Computed values

interstitial oxygen close to the interface of m-HfO<sub>2</sub>(001) with amorphous SiO<sub>2</sub>, in m-HfO<sub>2</sub>, 0.1 Å from interface 1, coordinated to 1 O for q = +2 and 2 Si for q = -2 | HSE06 (remark: one site in one model; includes a wider rearrangement of the stack; not converged with the cell's size; its depth differs with its charge; this method missed its lab check) | ε(-1/-2) − E<sub>VBM</sub> (monoclinic HfO<sub>2</sub>) 2.04 eV | (-1/-2) charge-state transition energy measured downward from the bottom of the monoclinic HfO<sub>2</sub> conduction band 3.64 eV | thermodynamic transition level ε(-1/-2) relative to the valence band maximum of amorphous SiO<sub>2</sub> 2.58 eV | E<sub>C</sub> − E<sub>t</sub> (-1/-2, a-SiO<sub>2</sub>) 4.89 eV